## SrMgPCl in P3m1
mTASK results
computed band gap: 3.59 eV

## CdCs2Cl2Br2 in I4/mmm
r2SCAN+D3(BJ) results
computed band gap: 3.44 eV

## CaLaAgCu in F-43m
LDA results
computed band gap: 0.00 eV

## Fe4LaCa3C4 in I4mm, biaxially strained by -0.5% in the (100) plane
r²SCAN results
computed band gap: 0.00 eV